Calculated properties

Q: What does HSE06 give for yttrium niobium nitride (YNbN2) (No. 194)?
A: The computed band gap is 0.34 eV.

Task: estimate the HSE06 result for the (101) surface plane of francium aluminum germanide (FrAlGe) (No. 129) (7.9 Å thin film) (remark: doubtful: it includes the strain energy of another functional's geometry).
Answer: E_surf 0.36 J/m^2